First-principles data

Formula, Space group, System, Method, ħω_p (Drude) [eV]
NiSiTa4, P4/mcc, "wavelength: 633, thickness: 10", "r2SCAN, from the optical spectrum", 2.56